Sr2Bi4Ti5O18 in Aea2, wavelength: 1064 by at 1064 nm, r2SCAN carried to HSE06's gap by Miller's rule → largest phase-matched effective d at 1064 nm 0.00 pm/V, phase-matched d²/n³ at 1064 nm 0.00 pm²/V², powder's d at 1064 nm 6.00 pm/V, largest d for like polarisations at 1064 nm 11.93 pm/V
barium titanium niobium oxide Ba3TiNb4O15 in Pc, monoclinic, wavelength: 1064 by at 1064 nm, r2SCAN carried to HSE06's gap by Miller's rule → largest phase-matched effective d at 1064 nm 5.61 pm/V, phase-matched d²/n³ at 1064 nm 3.06 pm²/V², powder's d at 1064 nm 9.20 pm/V, largest d for like polarisations at 1064 nm 12.92 pm/V